{"formula": "polar orthorhombic (Pca21) HfO2 with Ce on 25% of the cation sites", "case": "stress-free, one quasi-random Hf24Ce8O64 cell, uniform polarization reversal through the tetragonal structure", "xc": "r2SCAN+rVV10", "remark": "not checked against measurements; the tetragonal structure is distorted", "transition-state energy for polarization switching, relative to the initial polar state [meV per formula unit]": 26.1, "energy difference between the reversed and initial states at fixed dopant positions [meV per formula unit]": -3.7, "Ps along c (ΔP/2) [μC cm⁻²]": 41.4}
{"formula": "wurtzite Al₀.₆₇Sc₀.₃₃N with 16.7% B on the cation sublattice", "case": "(0001) film at 0% biaxial strain, one quasi-random Al24Sc16B8N48 cell, uniform polarization reversal through the layered hexagonal structure", "xc": "r2SCAN+rVV10", "remark": "not checked against measurements", "transition-state energy for polarization switching, relative to the initial polar state [meV per formula unit]": 230.0, "energy difference between the reversed and initial states at fixed dopant positions [meV per formula unit]": 31.0}
{"formula": "wurtzite AlN with Sc on 50% of the cation sites, with the dopants filling adjacent basal planes in turn", "case": "stress-free, Al24Sc24N48 cell, lowest unconstrained path found for polarization reversal in 48 formula units", "xc": "DFT-LDA", "remark": "not checked against measurements; the path passes a structure below both polar states; its saddle is one of uniform reversal", "transition-state energy for polarization switching, relative to the initial polar state [meV per formula unit]": 15.6}
{"formula": "wurtzite ZnO with Mg on 50% of the cation sites", "case": "stress-free, one quasi-random Zn24Mg24O48 cell, lowest unconstrained path found for polarization reversal in 48 formula units", "xc": "r2SCAN+rVV10", "remark": "not checked against measurements; its saddle is one of uniform reversal", "transition-state energy for polarization switching, relative to the initial polar state [meV per formula unit]": 31.0}
{"formula": "polar orthorhombic (Pca21) HfO2 with Be on 3.12% of the cation sites and compensating vacancies on 1.56% of the O sites", "case": "stress-free, one quasi-random Hf31BeO63 cell, uniform polarization reversal through the tetragonal structure", "xc": "GGA-PBEsol", "remark": "not checked against measurements; the tetragonal structure is distorted", "transition-state energy for polarization switching, relative to the initial polar state [meV per formula unit]": 53.4, "energy difference between the reversed and initial states at fixed dopant positions [meV per formula unit]": 4.6, "Ps along c (ΔP/2) [μC cm⁻²]": 50.7}
{"formula": "wurtzite GaN with 33.3% Sc on the cation sublattice", "case": "stress-free, one quasi-random Ga32Sc16N48 cell, lowest unconstrained path found for polarization reversal in 48 formula units", "xc": "HSE06 on r2SCAN+rVV10 geometries", "remark": "not checked against measurements", "transition-state energy for polarization switching, relative to the initial polar state [meV per formula unit]": 80.9}
{"formula": "polar Pca2₁ phase of HfO₂ with 6.25 cat.% Ce", "case": "(111) film at +2% biaxial strain, one quasi-random Hf30Ce2O64 cell, uniform polarization reversal with the polar and spacer layers swapping roles", "xc": "DFT-LDA", "remark": "not checked against measurements; another path to the same state is lower", "transition-state energy for polarization switching, relative to the initial polar state [meV per formula unit]": 96.8}
{"formula": "wurtzite Ga₀.₇₅Sc₀.₂₅N with 8.33% Al on the cation sublattice", "case": "stress-free, one quasi-random Ga32Sc12Al4N48 cell, uniform polarization reversal through the layered hexagonal structure", "xc": "r2SCAN+rVV10", "remark": "not checked against measurements", "transition-state energy for polarization switching, relative to the initial polar state [meV per formula unit]": 253.9, "energy difference between the reversed and initial states at fixed dopant positions [meV per formula unit]": 0.5}